Calculated properties

Compound  Space group  Functional  Energy offset between the first and second valence bands [eV]
C₁₆H₂₀O₂  #2  r2SCAN+rVV10  1.12
Ca8AuSb5  I-4  r2SCAN+rVV10  0.00
MgAl₂TiO₆  #146  r2SCAN meta-GGA  0.00
Bi6Ti3WO18  P1  r2SCAN meta-GGA  0.02
C₁₂H₁₆N₂O₅  #2  r2SCAN+rVV10  0.07
InIrSe₃  #12  r2SCAN meta-GGA  0.25
Bi₂O₂(SO₄)  #15  r2SCAN meta-GGA  0.27
Rb₂ThI₅Cl  #107  r2SCAN+rVV10  0.00
C₃H₄N₄  #14  r2SCAN+rVV10  0.00
Ba₂P₇I  #11  r2SCAN+rVV10  0.04
GeBi₂Po₄  #166  r2SCAN+rVV10  0.24
PaIrSn  #216  r2SCAN meta-GGA  0.00
BaPdSe2  Cmcm  r2SCAN+rVV10  0.22
Zr₂ON₂  #1  r2SCAN meta-GGA  0.09
BaTaF₇  #14  r2SCAN meta-GGA  0.00
FrTl₅Cl₆  #12  r2SCAN+rVV10  0.35
CaSO₃  #40  r2SCAN meta-GGA  0.53
ThH2Cl2  R-3m  r2SCAN+rVV10  1.29
C₁₂H₁₃B₂N  #2  r2SCAN+rVV10  0.33
CaPbCdCl6  P-31c  r2SCAN+rVV10  0.34
SrLuCuTe3  Cmcm  r2SCAN+rVV10  0.01
K₃TmBi₂S₆  #12  r2SCAN+rVV10  0.24
PdS6I2  P-1  r2SCAN+rVV10  0.35
Sr₄GeSe₅  #79  r2SCAN+rVV10  0.20
Na₂ZnS₂  #14  r2SCAN meta-GGA  0.00
K₄Sr₂SiP₄  #9  r2SCAN+rVV10  0.01
K3Ca2BiO6  C2/m  r2SCAN meta-GGA  0.01
Li₃TbDy₂S₆  #12  r2SCAN meta-GGA  0.07
SrZr₂F₁₀  #15  r2SCAN meta-GGA  0.00
K₄(H₂P₂O₇)₂·H₂O  #15  r2SCAN meta-GGA  0.00
Cs₂USb₂S₆  #12  r2SCAN+rVV10  0.49
SrZn₃(CO₃)₄  #155  r2SCAN meta-GGA  0.30